DFT results

| Formula | Case | Method | Remark | Electronic dielectric constant along a | ion-clamped dielectric constant along b | ε^∞_cc |
|---|---|---|---|---|---|---|
| perovskite BaTiO3 with 2 Y for Ba and 2 Al for Ti in 8 formula units | one quasi-random cell, stress-free, space group Cm, pseudocubic axes a ≤ b ≤ c | PBEsol on r2SCAN+rVV10 geometries | this method missed its lab check | 5.79 | 5.79 | 5.53 |
| perovskite BaTiO3 with 4 Ba replaced by Na and 4 Ti by Nb in a supercell of 8 formula units | unstressed Cc phase, one quasi-random configuration, a ≤ b ≤ c in the pseudocubic frame | DFT-LDA | the same calculation in PBEsol on the r2SCAN+rVV10 structure missed its lab check | 5.96 | 5.77 | 5.77 |
| SrZrO3 perovskite with 2 Sc on Zr sites and 1 oxygen vacancy per 8 f.u. | unstressed, most stable arrangement identified, Pm space group, pseudo-cubic notation with a ≤ b ≤ c | DFT-LDA | the same calculation in PBEsol on the r2SCAN+rVV10 structure missed its lab check | 4.52 | 4.56 | 4.57 |
| perovskite SrHfO3 with 2 In for Hf and 1 O vacancy in 8 formula units | lowest arrangement found, stress-free, space group Pm, pseudocubic axes a ≤ b ≤ c | DFT-LDA | the same calculation in PBEsol on the r2SCAN+rVV10 structure missed its lab check | 4.30 | 4.51 | 4.50 |
| (Be, W) co-doped rutile TiO2 with 1 Be and 1 W on Ti sites in 16 formula units | lowest in energy of the arrangements tried, relaxed to σ_ij = 0, P1 space group, indexed on the ideal rutile cell with a ≤ b | GGA-PBEsol | the same calculation in PBEsol on the r2SCAN+rVV10 structure missed its lab check; the rutile cell is partly reconstructed; the rutile cell can't hold a distortion that may lower it | 6.75 | 6.83 | 7.80 |
| anatase polymorph of TiO2 with 1 In and 1 V incorporated substitutionally at Ti sites for every 16 formula units | space group P1, fully optimized lattice, most stable atomic arrangement found, axes referred to ideal anatase with a ≤ b | GGA-PBEsol | the same calculation in PBEsol on the r2SCAN+rVV10 structure missed its lab check | 6.67 | 6.51 | 6.16 |
| BaZrO3 (perovskite, 8 f.u.) with Y-for-Zr substitution (×1) and interstitial H (×1) | stress-free P1 cell, most stable ordering found, pseudocubic frame with a ≤ b ≤ c | PBEsol on r2SCAN+rVV10 geometries | this method missed its lab check | 4.81 | 4.76 | 4.85 |
| perovskite BaZrO3 with 1 Ba replaced by Na and 1 O by F in a supercell of 8 formula units | lowest-energy configuration found, zero stress, Amm2, pseudocubic axes a ≤ b ≤ c | GGA-PBEsol | the same calculation in PBEsol on the r2SCAN+rVV10 structure missed its lab check; its symmetry isn't settled | 4.82 | 4.82 | 4.68 |
| anatase TiO2 supercell of 16 formula units with 1 P substituting for Ti and 1 N for O | space group P1, fully optimized lattice, most stable atomic arrangement found, axes referred to ideal anatase with a ≤ b | PBEsol on r2SCAN+rVV10 geometries | this method missed its lab check | 6.71 | 6.32 | 6.06 |
| rutile TiO2 with 2 Sc for Ti and 1 O vacancy in 24 formula units | lowest arrangement found, stress-free, space group P1, the ideal rutile cell's axes a ≤ b | DFT-LDA | the same calculation in PBEsol on the r2SCAN+rVV10 structure missed its lab check | 6.80 | 6.80 | 8.01 |
| perovskite SrTiO3:Pb (1 Pb_Sr per 8 f.u.) | stress-free, space group R3, pseudocubic axes a ≤ b ≤ c | DFT-LDA | the same calculation in PBEsol on the r2SCAN+rVV10 structure missed its lab check | 6.44 | 6.44 | 6.44 |
| rock-salt BaO with 2 Ca for Ba in 16 formula units | one quasi-random cell, stress-free, space group Fmmm, pseudocubic axes a ≤ b ≤ c | PBEsol on r2SCAN+rVV10 geometries | this method missed its lab check; its symmetry isn't settled | 4.26 | 4.27 | 4.27 |
| BaZrO3 (perovskite, 8 f.u.) with Ga-for-Zr substitution (×1) and interstitial H (×1) | stress-free P1 cell, most stable ordering found, pseudocubic frame with a ≤ b ≤ c | DFT-LDA | the same calculation in PBEsol on the r2SCAN+rVV10 structure missed its lab check | 4.86 | 4.88 | 4.82 |
| 8-formula-unit perovskite SrHfO3 cell containing 1 Bi and 1 Li in place of Sr atoms | unstressed, most stable arrangement identified, Pm space group, pseudo-cubic notation with a ≤ b ≤ c | PBEsol on r2SCAN+rVV10 geometries | this method missed its lab check | 4.60 | 4.55 | 4.58 |
| a (111) superlattice of perovskite CaTiO3 and CaZrO3 | 1 and 1 cation planes in turn, stress-free, space group P21/c, pseudocubic axes a ≤ b ≤ c | DFT-LDA | the same calculation in PBEsol on the r2SCAN+rVV10 structure missed its lab check | 5.34 | 5.41 | 5.41 |
| perovskite CaTiO3:Zn (1 Zn_Ca per 8 f.u.) | σ = 0, Pm, pseudocubic axes sorted a ≤ b ≤ c | DFT-LDA | the same calculation in PBEsol on the r2SCAN+rVV10 structure missed its lab check | 6.29 | 6.20 | 5.87 |
| TiO2 (anatase, 16 f.u.) with Zn on 1 of the Ti sites and 2 H in interstitial positions | space group P1, fully optimized lattice, most stable atomic arrangement found, axes referred to ideal anatase with a ≤ b | DFT-LDA | the same calculation in PBEsol on the r2SCAN+rVV10 structure missed its lab check | 6.63 | 6.67 | 5.94 |
| perovskite CaTiO3 with 1 Nd for Ca and 1 Al for Ti in 8 formula units | one quasi-random cell, stress-free, space group P1, pseudocubic axes a ≤ b ≤ c | DFT-LDA | the same calculation in PBEsol on the r2SCAN+rVV10 structure missed its lab check | 5.93 | 5.97 | 5.91 |
| 8-formula-unit perovskite BaTiO3 cell containing 1 In and 1 Nb in place of Ti atoms | minimum-energy configuration among those sampled, fully optimized, Cm symmetry, a ≤ b ≤ c in pseudocubic notation | GGA-PBEsol | the same calculation in PBEsol on the r2SCAN+rVV10 structure missed its lab check | 5.67 | 5.67 | 5.45 |
| TiO2 (anatase, 16 f.u.) with Er on 1 of the Ti sites and 1 H in interstitial positions | most stable configuration found, fully relaxed, Pm symmetry, ideal anatase axes, a ≤ b | DFT-LDA | the same calculation in PBEsol on the r2SCAN+rVV10 structure missed its lab check | 6.43 | 6.62 | 5.98 |
| Ba-substituted Ruddlesden-Popper Sr5Ti4O13 (2 Ba on Sr sites per 2 f.u.) | lowest arrangement found, stress-free, space group Cc, the ideal Ruddlesden-Popper cell's axes a ≤ b | GGA-PBEsol | the same calculation in PBEsol on the r2SCAN+rVV10 structure missed its lab check | 5.87 | 5.87 | 5.70 |
| anatase-based superlattice with TiO2 and SiO2 layers parallel to the (001) plane | period of 5 + 1 cation planes, relaxed to zero stress, I-4m2 symmetry, axes a ≤ b referred to the ideal anatase cell | GGA-PBEsol | the same calculation in PBEsol on the r2SCAN+rVV10 structure missed its lab check; functionals give different space groups | 6.21 | 6.21 | 5.82 |
| rock-salt MgO with 1 Li for Mg and 1 F for O in 16 formula units | lowest arrangement found, stress-free, space group I4mm, pseudocubic axes a ≤ b ≤ c | GGA-PBEsol | the same calculation in PBEsol on the r2SCAN+rVV10 structure missed its lab check | 3.11 | 3.11 | 3.11 |
| rutile-structured TiO2 with 1 boron substituted for titanium and 1 interstitially incorporated hydrogen per 16 formula units | lowest in energy of the arrangements tried, relaxed to σ_ij = 0, P1 space group, indexed on the ideal rutile cell with a ≤ b | PBEsol on r2SCAN+rVV10 geometries | this method missed its lab check; the rutile cell can't hold a distortion that may lower it | 6.80 | 6.85 | 8.03 |